First-principles data

wurtzite GaN, substitutional As impurity at the N site neighboring a substitutional Zn impurity at the Ga site, charge 0, spin 1/2, about Cs symmetry, nucleus: Ga with 3 N at 1.92 to 1.94 Å and 1 As at 2.28 Å, 2.28 Å from the atom with the most spin, mean of 2 alike / HSE (remark: the isotropic part lacks core polarization) / isotropic ⁶⁹Ga hyperfine coupling a: -41.0 MHz / axial ⁶⁹Ga hyperfine coupling b (A∥ = a + 2b): 4.00 MHz